Fe₁₅Pd [Pm3̄m, No. 221] was studied in DFT-r2SCAN, where its m(Pd) equals 0.51 μ_B.
Within DFT-r2SCAN, CuAsF6 [Fm-3m] is found to have a principal EFG component V_zz at the Cu site of 0.00 ×10²¹ V/m², a principal EFG component V_zz at the As site of 0.00 ×10²¹ V/m², a principal EFG component V_zz at the F site of 21.8 ×10²¹ V/m² and an asymmetry parameter η of the F EFG tensor of 0.00.
Within DFT-r2SCAN, ordered TaIrSn₀.₅Si₀.₅ [Pm, No. 6] is found to have an E_form of -0.7 eV atom⁻¹.
Within DFT-r2SCAN, Y2Pd3Si2 [C2/m] is found to have a density of states at the Fermi level of 0.49 per eV per atom.
Within r2SCAN+U, Rb₂FeCl₂F₂ [C2/m, No. 12] is found to have an average spin moment per Fe atom including induced moments of 4 μ_B.
CoInSn₃ [C2/m, No. 12] was studied in DFT-r2SCAN, where its ε′(633 nm) equals -2.7 and its dielectric loss factor ε″ at 633 nm wavelength equals 45.
Within DFT-r2SCAN, Ti₃Nb₃B₄ [Amm2, No. 38] is found to have an incompressibility of 214 GPa.
Within DFT-HSE06, Mn3S4 [P-1] is found to have a calculated energy gap of 0.5 eV.
Within DFT-r2SCAN, Y₃Rh₂Ag [P4/mmm, No. 123] is found to have a principal EFG component V_zz at the Rh site of -0.10 ×10²¹ V/m², an asymmetry parameter η of the Rh EFG tensor of 0.00, a principal EFG component V_zz at the Ag site of 1.47 ×10²¹ V/m² and an asymmetry parameter η of the Ag EFG tensor of 0.00.
Within r2SCAN+rVV10 shifted to the HSE06 gap, Ag₂CdSiTe₂Se₂ [C2, No. 5] is found to have a calculated onset energy in excess of the band gap E_g of 0.06 eV, an optical absorption edge at 10 μm⁻¹ (direct transitions only) of 2.38 eV, an optical absorption coefficient for vertical transitions at a wavelength of 589 nm of 5.4 per μm and an ideal PCE at 0.5 μm absorber thickness (direct transitions only) of 30.5 %.
Sr₄RhGe [C2/c, No. 15] was studied in DFT-r2SCAN, where its average QTAIM charge of Sr equals 1.13 e, its average QTAIM charge of Rh equals -2.06 e and its average QTAIM charge of Ge equals -2.45 e.
Within DFT-r2SCAN, V₆FeCo [P4/mmm, No. 123] (remark: metallic, and in good metals electrons carry most of the heat) is found to have a K/G of 2.08, a speed of sound (longitudinal) of 6.14 km/s, a shear sound velocity of 3.32 km/s, a Debye sound velocity v_D of 3.71 km/s, a Debye temperature θ_D of 477 K and a theoretical minimum κ_L of 1.3 W/(m K).
CaNi₂Zn₉ [I4₁/amd, No. 141] was studied in DFT-r2SCAN, where its density of states at the Fermi level equals 0.57 per eV per atom.
Na₂Ni(PO₄)F [P2₁/c, No. 14] was studied in r2SCAN+U, where its electron density-of-states effective mass equals 16 m₀, its conduction band effective density of states N_c at 300 K equals 1.6e+21 cm^-3, its energy distance to the next-lowest conduction band with the same spin orientation equals 0.00 eV, its E_CBM(opposite spin) − E_CBM equals 0.73 eV, its hole mass equals 5.9 m₀ and its valence-band density-of-states effective mass equals 3.3 m₀.
CaPt4Ga2 [P42/mnm] was studied in DFT-r2SCAN, where its product of resistivity and electron mean free path along the least favourable axis equals 22.9 ×10⁻¹⁶ Ω m².
Within DFT-r2SCAN, La₃Y₂ [P3̄m1, No. 164] is found to have a mean atomic volume of 36 Å³ per atom.
Within r2SCAN+U+rVV10, CoSnF6·6H2O [P-1] is found to have an E_form of -1.6 eV atom⁻¹.
MgIrSn4 [I4/mcm] was studied in DFT-r2SCAN, where its incompressibility equals 73 GPa.
Lu(OH)₂Cl [P2₁/m, No. 11] was studied in GW (G0W0@r2SCAN), where its calculated smallest direct gap equals 7.80 eV, its quasiparticle weight at the valence band maximum equals 0.81, its quasiparticle weight at the conduction band minimum equals 0.85, its calculated band gap including spin-orbit coupling equals 7.78 eV and its calculated direct band gap with SOC equals 7.78 eV.
TbPt₂Si₂ [I4/mmm, No. 139] was studied in DFT-r2SCAN, where its electronic density of states N(E_F) with SO coupling equals 0.51 per eV per atom.
Within DFT-r2SCAN, FeNiP [I4̄m2, No. 119] is found to have a 3d orbital population per Fe atom (occupied states) of 6.8, a barycentre of the filled part of the Fe 3d band referenced to the Fermi energy of -2.58 eV, a 3d orbital population per Ni atom (occupied states) of 8.8, a barycentre of the filled part of the Ni 3d band referenced to the Fermi energy of -2.36 eV, a 3p orbital population per P atom (occupied states) of 3.9 and a barycentre of the filled part of the P 3p band referenced to the Fermi energy of -5.48 eV.
Pd₅AgSi [P4/mmm, No. 123] was studied in DFT-r2SCAN, where its mean atomic volume equals 15 Å³ per atom.
FrCuNiF₆ [Imma, No. 74] was studied in r2SCAN+U, where its ħω_p equals 0.35 eV, its r.m.s. Fermi speed equals 1.04 ×10⁵ m/s, its λ × ρ_0 equals 464 ×10⁻¹⁶ Ω m², its lowest Drude plasma frequency equals 0.22 eV, its max. plasma freq. equals 0.41 eV and its ρλ product along the best axis equals 334 ×10⁻¹⁶ Ω m².
Within DFT-r2SCAN, CaAlSiO4(OH) [P212121] is found to have an electron density-of-states effective mass of 0.43 m₀, a conduction band effective density of states N_c at 300 K of 7.2e+18 cm^-3, an energy separation between the two lowest conduction bands of 1.41 eV, a hole mass of 4.7 m₀, a valence-band density-of-states effective mass of 6.8 m₀ and an effective DOS N_v (T = 300 K) of 4.4e+20 cm^-3.
Within DFT-r2SCAN, MnFe [P3̄m1, No. 164] is found to have a reflectance at 450 nm of 54 %, a reflectance at 550 nm of 56 %, a reflectance at 633 nm of 58 % and a reflectance at 650 nm of 58 %.
Within DFT-r2SCAN, BaIr₄In₆ [I4̄2m, No. 121] is found to have a wavelength of the reflectance dip of 470 nm and a reflectance R(λ_dip) of 38 %.
Zr₃Nb₃Ru₁₀B₄ [Amm2, No. 38] was studied in DFT-r2SCAN, where its 2p orbital population per B atom (occupied states) equals 2.4 and its barycentre of the filled part of the B 2p band referenced to the Fermi energy equals -4.23 eV.
The 99Ru Mössbauer resonance in Ru₂VGe [Fm3̄m, No. 225] was studied in DFT-r2SCAN, where its isomeric shift of ruthenium referred to Ru metal equals -0.43 mm/s and its Ru quadrupole coupling constant equals 0.00 mm/s.
Within DFT-r2SCAN, Sc₂Hf₃Fe₂ [C2/m, No. 12] is found to have a ħω_p of 2.26 eV, a r.m.s. Fermi speed of 2.20 ×10⁵ m/s, a λ × ρ_0 of 22.5 ×10⁻¹⁶ Ω m², a lowest Drude plasma frequency of 1.40 eV, a max. plasma freq. of 2.72 eV and a ρλ product along the best axis of 16.2 ×10⁻¹⁶ Ω m².
Within r2SCAN+U, K2CoF5 [Pmmm] is found to have a mean atomic volume of 17 Å³ per atom.
Within DFT-r2SCAN, CePtGe [Pmmn, No. 59] is found to have a mean atomic volume of 21 Å³ per atom.
Ni₂CoSb [P4/mmm, No. 123] was studied in DFT-r2SCAN, where its lightness (L*) equals 80, its CIE 1976 a* coordinate equals -4, its CIE b* equals 3 and its CIELAB chroma equals 5.